crystal  symmetry  theory  calculated largest spacing between adjacent energy levels near the Fermi level [eV]  calculated ε(lowest unoccupied) − ε(highest occupied) [eV]
ordered Si$_{3.5}$Ge$_{2.5}$C  C2, monoclinic  GFN1-xTB (tight binding)  0.494  0.494